Computed values

Formula & Space group & System & Method & Remark & Result \\
\hline
Au₂Ag₅Zn₄ & C2/m & - & DFT (PBEsol) & - & N(E) within ~0.4 eV of EF 0.231 states/eV per atom \\
Ca6Cu2Au & P-31m & - & DFT (PBEsol) & - & N(E) within ~0.4 eV of EF 0.647 states/eV per atom \\
B2 VRu & Pm3̄m & Hf-for-Ru substitution, 25% Hf doping & vdW-DF3-opt2 & - & N(E) within ~0.4 eV of EF 0.855 states/eV per atom \\
BaPbTa15O32 & R3 & - & r2SCAN meta-GGA & - & N(E) within ~0.4 eV of EF 0.160 states/eV per atom \\
B20 PtAl & P213 & Si substituting for Pt, 3.12% Si & r²SCAN+SOC & - & N(E) within ~0.4 eV of EF 0.152 states/eV per atom \\
TiW₂NbO₈ & Pmm2 & Ta-for-W substitution (site 2 of 2), 1/4 substitution & DFT (PBEsol) & - & N(E) within ~0.4 eV of EF 0.439 states/eV per atom \\
ThSi2-type yttrium disilicide & - & La-for-Y substitution, 1/10 substitution & MS1 & - & N(E) within ~0.4 eV of EF 0.449 states/eV per atom \\
Co3Ga2Ge & Cmmm & neutral Ge vacancy, 24-atom cell & r2SCAN meta-GGA & doubtful: the cell isn't fully relaxed & N(E) within ~0.4 eV of EF 0.502 states/eV per atom; spin polarization near EF 20.31 %; total magnetic moment per cell 4.392 μB; highest spin moment of any atom 0.676 μB \\
RuCoAl₂ & Pmm2 & - & MS-PBEl & - & N(E) within ~0.4 eV of EF 0.513 states/eV per atom \\
MoPd₁₂ & Im3̄ & - & r2SCAN meta-GGA & - & N(E) within ~0.4 eV of EF 1.121 states/eV per atom \\
rock-salt hafnium(III) nitride & - & Li-for-Hf substitution, 12.5% Li doping & r2SCAN meta-GGA & - & N(E) within ~0.4 eV of EF 0.205 states/eV per atom \\
NbRh₂Al₃ & P4/mmm & Zn-for-Al substitution (8-fold site), 1/12 substitution & r2SCAN meta-GGA & - & N(E) within ~0.4 eV of EF 0.320 states/eV per atom \\
Nb2O2F3 & C2/c & - & HSE06 hybrid DFT & doubtful: this method may have relaxed the cell to another structure than the given one & N(E) within ~0.4 eV of EF 0.049 states/eV per atom \\
Ba2Mg4In3Ga & P-4m2 & - & r2SCAN meta-GGA & - & N(E) within ~0.4 eV of EF 0.589 states/eV per atom \\
iron monoboride & Cmcm & Co-for-Fe substitution, 1/12 substitution & MS0 & - & N(E) within ~0.4 eV of EF 0.424 states/eV per atom; spin polarization near EF -31.42 %; total magnetic moment per cell 19.64 μB; highest spin moment of any atom 1.837 μB \\
Nb2CrB2 & P4/mbm & - & OFR2 & - & N(E) within ~0.4 eV of EF 0.342 states/eV per atom \\
Ta₃W₂N₅ & Amm2 & neutral vacant W site (site 2 of 2), 50-atom supercell & r2SCAN meta-GGA & - & N(E) within ~0.4 eV of EF 0.229 states/eV per atom \\
La6RhTe2 & P-62m & Br substituting for Te, 16.7% Br & DFT (PBEsol) & - & N(E) within ~0.4 eV of EF 0.968 states/eV per atom \\
YPd₇Si₂ & I4/mmm & - & DFT (PBEsol) & - & N(E) within ~0.4 eV of EF 0.300 states/eV per atom \\
TaW₃Se₈ & P6̄m2 & Mo-for-W substitution (site 2 of 2), 1/9 substitution & GFN1-xTB (tight binding) & - & N(E) within ~0.4 eV of EF 0.316 states/eV per atom \\
Sr₃NbAl₂O₉ & P3̄m1 & neutral vacant Sr site (site 2 of 2), 45-atom supercell & r2SCAN meta-GGA & - & N(E) within ~0.4 eV of EF 0.441 states/eV per atom \\
Sc₂Pt₂In & P4/mbm & - & optB88-vdW & - & N(E) within ~0.4 eV of EF 0.642 states/eV per atom \\
La5As4Bi & R-3m & neutral La vacancy (site 2 of 3), 40-atom cell & DFT-LDA & - & N(E) within ~0.4 eV of EF 0.384 states/eV per atom \\
TaSn₂SSe₅ & P3m1 & - & AM05 & - & N(E) within ~0.4 eV of EF 0.246 states/eV per atom \\
TaPd3 & P21/m & Cu substituting for Pd (site 4 of 4), 1 in 24 & WC & - & N(E) within ~0.4 eV of EF 0.450 states/eV per atom \\
RuCo₂Ni₃Al₆ & I4mm & neutral Co-on-Ni antisite defect (site 3 of 3), 24-atom supercell & GAM & - & N(E) within ~0.4 eV of EF 0.466 states/eV per atom; spin polarization near EF 0.73 %; total magnetic moment per cell 3.473 μB; highest spin moment of any atom 0.766 μB \\
Y₅Ge₃O & P6₃/mcm & Cl-for-O substitution, 1/4 substitution & r2SCAN meta-GGA & - & N(E) within ~0.4 eV of EF 0.459 states/eV per atom \\
Sc3AgAl3Ge2 & P31m & neutral Al-on-Sc antisite, 27-atom cell & DFT (PBEsol) & - & N(E) within ~0.4 eV of EF 0.495 states/eV per atom \\
YAgCu & I4mm & Ca-for-Y substitution, 1/9 substitution & r2SCAN meta-GGA & - & N(E) within ~0.4 eV of EF 0.393 states/eV per atom \\
Mg3Ni2Ga & Fd-3m & Zn substituting for Ga, 1 in 4 & r2SCAN meta-GGA & - & N(E) within ~0.4 eV of EF 0.466 states/eV per atom \\
PdSn₅ & Fmmm & Zn-for-Pd substitution, 1/4 substitution & r2SCAN meta-GGA & - & N(E) within ~0.4 eV of EF 0.413 states/eV per atom \\
FeRuZn₆ & Cmcm & - & DFT (PBEsol) & not the ground state & N(E) within ~0.4 eV of EF 0.371 states/eV per atom; spin polarization near EF -26.52 %; highest spin moment of any atom 1.991 μB; mixing enthalpy with respect to I4/mmm RuZn₃ and I4/mmm FeZn₃ -8.520 meV per atom \\